When AgScS2 in P3m1 is calculated with B3LYP, the bulk modulus is 64 GPa.

We ran DFT-r2SCAN on CsKMgPb in P21/m and found that its bulk modulus is 12 GPa.

When Sr4Ag3Ga in Pmm2 is calculated with DFT-PBEsol, the bulk modulus is 31 GPa.

We ran DFT-HSE06 on Sr5Ag in P4/mmm and found that its bulk modulus is 14 GPa.